hybrid DFT (HSE06) gives the Al–B complex (Al_Si–B_Si) in quartz (silicon dioxide) (P3₂21, no. 154) (charge -1, spin 1/2, about C1 symmetry, nucleus: O with 1 B at 1.53 Å and 1 Al at 1.84 Å, with the most spin) (remark: HSE06, which gave the structure, may spread the hole too far) a ¹⁷O principal hyperfine coupling constant (smallest in magnitude) of 75.5 MHz, an intermediate-magnitude principal value of the ¹⁷O hyperfine tensor of 76.4 MHz, a ¹⁷O A-tensor eigenvalue of largest magnitude of -310 MHz and a core spin-polarisation contribution to A_iso(¹⁷O) of 108 MHz.